Calculated properties

crystal & space group & theory & remark & formation energy referenced to the P-3m1 phases of Tl$_{3}$ClBr$_{2}$ and Rb$_{3}$ClBr$_{2}$ [meV per atom] \\
\hline
Rb$_{3}$Tl$_{3}$Cl$_{2}$Br$_{4}$ & Cm & r²SCAN+SOC & doubtful: it includes the strain energy of another functional's geometry & -1.343 \\